Computed values

CoSO (P3m1), neutral B interstitial, 27-atom cell
functional: rev-vdW-DF2
maximum change in position of a host atom: 0.389 Å

HfCo<sub>2</sub>Si<sub>2</sub> (I4/mmm), neutral H interstitial, 25-atom simulation cell
functional: PBEsol
maximum change in position of a host atom: 0.074 Å

La<sub>2</sub>SrP<sub>2</sub>Cl<sub>2</sub> (Cc), neutral P self-interstitial, 28-atom simulation cell
functional: PBEsol
maximum change in position of a host atom: 0.423 Å

MoHfN<sub>2</sub> (P-6m2), neutral C interstitial, 36-atom simulation cell
functional: PBE
maximum change in position of a host atom: 0.776 Å

Hf<sub>2</sub>GeSiTe<sub>2</sub> (P-4m2), neutral O interstitial, 24-atom simulation cell
functional: PBEsol
maximum change in position of a host atom: 0.338 Å

TiNbAl6 (C2/m), neutral H interstitial, 24-atom cell
functional: PBEsol
maximum change in position of a host atom: 0.083 Å

anti-K2NiF4-type Ca<sub>4</sub>Sb<sub>2</sub>O, neutral Li interstitial, 35-atom simulation cell
functional: r2SCAN
maximum change in position of a host atom: 0.248 Å

Fe (I4/mmm), neutral C interstitial, 32-atom cell
functional: PBE
maximum change in position of a host atom: 0.136 Å

ZnCd<sub>3</sub>S<sub>3</sub>Se (Ima2), neutral O interstitial, 32-atom simulation cell
functional: PBEsol
maximum change in position of a host atom: 0.452 Å

ZrHfGe<sub>2</sub>O<sub>8</sub> (I-4), neutral Li interstitial, 24-atom simulation cell
functional: r2SCAN
maximum change in position of a host atom: 0.173 Å

L12 Au<sub>3</sub>Pt, neutral Au self-interstitial, 32-atom simulation cell
functional: r2SCAN
maximum change in position of a host atom: 0.501 Å

Sn3C2Ge (P3m1), neutral Cu interstitial, 24-atom cell
functional: PBE
maximum change in position of a host atom: 0.755 Å

tantala (Pbam), neutral Ta self-interstitial, 28-atom simulation cell
functional: PBEsol
maximum change in position of a host atom: 0.639 Å

bcc vanadium, neutral vanadium self-interstitial, 32-atom simulation cell
functional: r2SCAN
maximum change in position of a host atom: 0.530 Å

LiNbO2 (P63/mmc), neutral Li interstitial, under +1% of biaxial strain in the (0001) plane, 32-atom cell
functional: PBE
maximum change in position of a host atom: 0.325 Å

Mg<sub>2</sub>GeSiO<sub>6</sub> (R3), neutral Ge self-interstitial, 40-atom simulation cell
functional: PBE
maximum change in position of a host atom: 0.490 Å